Calculated properties

At the SCAN level, HfWN2 [P-6m2] (at 4 GPa) shows a density of states within about 0.2 eV of the Fermi level of 0.202 states/eV per atom and a mean Fermi velocity of 2.909 10⁵ m/s.

At the RPBE level, MoCrSi2 [P21] shows a density of states within about 0.2 eV of the Fermi level of 0.928 states/eV per atom.

At the PBE level, NbTaC2 [No. 187] ((0001) in-plane biaxial strain of -0.8%) shows a density of states within about 0.2 eV of the Fermi level of 0.812 states/eV per atom, a mean Fermi velocity of 3.381 10⁵ m/s, an energy relative to the unstrained cell of 2.994 meV/atom and a mean in-plane stress, positive in tension of -5.102 GPa.

At the r2SCAN level, MoW2Nb [No. 47] ([100]–[001] shear strain: +3.38%) shows a density of states within about 0.2 eV of the Fermi level of 0.397 states/eV per atom, a mean Fermi velocity of 7.856 10⁵ m/s, an energy relative to the unstrained cell of 5.379 meV/atom and a shear stress of 3.170 GPa.

According to WC, Al4NiPt2Co [No. 107] has a density of states within about 0.2 eV of the Fermi level of 0.429 states/eV per atom, a spin polarisation near the Fermi level of 10.39 % and a largest spin moment on one atom of 0.489 μB.

According to SCAN, VTiTa3C5 [No. 107] has a density of states within about 0.2 eV of the Fermi level of 0.391 states/eV per atom.

According to r2SCAN, CoAl2B6 [R-3m] has a density of states within about 0.2 eV of the Fermi level of 0.203 states/eV per atom, a spin polarisation near the Fermi level of -35.03 % and a largest spin moment on one atom of 1.907 μB.

At the PBE+D3 level, BiZn3 [No. 139] shows a density of states within about 0.2 eV of the Fermi level of 0.310 states/eV per atom and a mean Fermi velocity of 12.89 10⁵ m/s.

According to r2SCAN, NiMnB2P2 [No. 6] has a density of states within about 0.2 eV of the Fermi level of 0.226 states/eV per atom, a spin polarisation near the Fermi level of -19.00 % and a largest spin moment on one atom of 2.086 μB.

At the PBEsol level, Ti2HfSi2 [No. 139] ((110) in-plane biaxial strain of +2.4%) shows a density of states within about 0.2 eV of the Fermi level of 0.708 states/eV per atom.

According to r2SCAN+rVV10, a free-standing 2D crystal of MnOBr has a density of states within about 0.2 eV of the Fermi level of 0.339 states/eV per atom, a spin polarisation near the Fermi level of 100 % and a largest spin moment on one atom of 3.879 μB.

At the r2SCAN+D3(BJ) level, hcp La (under uniaxial strain of +2.4% in the [11-20] direction) shows a density of states within about 0.2 eV of the Fermi level of 1.839 states/eV per atom, a mean Fermi velocity of 3.667 10⁵ m/s and a uniaxial stress, positive in tension of 0.893 GPa.

According to r2SCAN+rVV10, PtTe [No. 166] has a density of states within about 0.2 eV of the Fermi level of 0.441 states/eV per atom and a mean Fermi velocity of 8.329 10⁵ m/s.

At the LDA level, WC-type MoC shows a density of states within about 0.2 eV of the Fermi level of 0.208 states/eV per atom and a mean Fermi velocity of 5.762 10⁵ m/s.

According to r2SCAN+rVV10, Ti2SiGe [No. 12] (under biaxial strain of -3.6% in the (001) plane, other dimensions fixed) has a density of states within about 0.2 eV of the Fermi level of 0.449 states/eV per atom and a mean Fermi velocity of 3.747 10⁵ m/s.

According to PBEsol, TaRu [P4/mmm] (started as Cmmm) has a density of states within about 0.2 eV of the Fermi level of 0.982 states/eV per atom, a mean Fermi velocity of 5.038 10⁵ m/s and an energy relative to the P4/mmm structure of 0.85 meV/atom.

At the PBEsol level, PdCu7 [Pmm2] shows a density of states within about 0.2 eV of the Fermi level of 0.329 states/eV per atom.

At the r2SCAN+rVV10 level, InSc2P3 [No. 187] (pressurized to 5 GPa) shows a density of states within about 0.2 eV of the Fermi level of 0.170 states/eV per atom.

According to rev-vdW-DF2, PbSi3C3Sn [No. 156] has a density of states within about 0.2 eV of the Fermi level of 0.229 states/eV per atom.

At the RPBE level, TaMo7 [C2/m] shows a density of states within about 0.2 eV of the Fermi level of 0.560 states/eV per atom.

According to r2SCAN, Fe3CoB4 [Pm] (+2% uniaxial strain along [001]) has a density of states within about 0.2 eV of the Fermi level of 0.568 states/eV per atom, a spin polarisation near the Fermi level of -30.49 %, a largest spin moment on one atom of 2.106 μB, an energy relative to the unstrained cell of 2.846 meV/atom and a uniaxial stress, positive in tension of 5.834 GPa.

At the r2SCAN level, Th3Ge2 [No. 127] ((001) in-plane biaxial strain of -2.25%) shows a density of states within about 0.2 eV of the Fermi level of 0.836 states/eV per atom, an energy relative to the unstrained cell of 12.57 meV/atom and a mean in-plane stress, positive in tension of -3.351 GPa.

Experimentally, Ni (fcc, Fm-3m) has an ordered moment of 0.6 μB (for Ni, 0 K, neutron diffraction). At the LDA level, Ni [No. 229] shows a density of states within about 0.2 eV of the Fermi level of 1.845 states/eV per atom, a mean Fermi velocity of 2.596 10⁵ m/s, a spin polarisation near the Fermi level of -41.69 % and a largest spin moment on one atom of 0.450 μB.

At the PBE+D3(BJ) level, Hg2Sb2Te5 [No. 164] ((0001) in-plane biaxial strain of +2%) (remark: doubtful) shows a density of states within about 0.2 eV of the Fermi level of 0.235 states/eV per atom and an energy relative to the unstrained cell of 3.951 meV/atom.